DFT results

[r2SCAN+rVV10] fluorinated α-Al₂O₃(0001) with 10.2 F/nm², ligand transfer F* + Zn(CH3)2 → CH3* + ZnF(CH3), which hands CH3 to a top Al atom (originally bonded to 2 O and 2 F), 1.37 nm² surface cell (remark: the starting site has a lower form): q_TS(Al) of the reacting atom (Bader) = 2.55 e, q_TS(F) of the reacting atom (Bader) = -0.83 e, q_TS(Zn) of the reacting atom (Bader) = 1.01 e, q_TS(C) of the reacting atom (Bader) = -0.78 e
[r2SCAN+rVV10] uncovered AlN(101̄0) surface, reaction N2H4 → NHNH2* + H* (dissociative adsorption), 0.93 nm² surface cell: Bader atomic charge Q(Al) of the reacting atom in the transition-state structure = 2.49 e, Bader atomic charge Q(H) of the reacting atom in the transition-state structure = 0.49 e